PBEsol gives CaNi<sub>2</sub>Zr<sub>2</sub> (I4/mmm) a bulk modulus B<sub>0</sub> of 93 GPa. PET-OMAD-S (machine-learned potential) gives KBC (P-6m2) a bulk modulus B<sub>0</sub> of 112 GPa. MACE-MPA-0 (machine-learned potential) predicts that Cr6AlGe (Pm-3) has a bulk modulus B<sub>0</sub> of 201 GPa. SevenNet-l3i5 (machine-learned potential) predicts that InCdVBr6 (P312) has a bulk modulus B<sub>0</sub> of 16 GPa. PBEsol gives GaI<sub>4</sub>NaRb<sub>2</sub> (P2/m) a bulk modulus B<sub>0</sub> of 15 GPa. SevenNet-l3i5 (machine-learned potential) predicts that Au<sub>6</sub>In (P4/mmm) has a bulk modulus B<sub>0</sub> of 105 GPa. r2SCAN gives HgLa<sub>2</sub>Pt<sub>2</sub> (Immm) (remark: doubtful: it relaxed to a cell whose proportions differ from the given one's by over 8%) a bulk modulus B<sub>0</sub> of 85 GPa. PET-MAD-S 1.6 (machine-learned potential) gives VWP2 (Pmc21) a bulk modulus B<sub>0</sub> of 171 GPa. PET-MAD-S 1.6 (machine-learned potential) gives AgCuPbTe<sub>4</sub>Zn (I-4) a bulk modulus B<sub>0</sub> of 43 GPa. PET-OMAD-S (machine-learned potential) gives CaMg<sub>2</sub>Te<sub>3</sub> (Cmcm) a bulk modulus B<sub>0</sub> of 34 GPa. PBEsol gives Mg2CdHgTe4 (P3m1) a bulk modulus B<sub>0</sub> of 39 GPa. PBEsol gives Al<sub>2</sub>Co (I4/mmm) a bulk modulus B<sub>0</sub> of 152 GPa.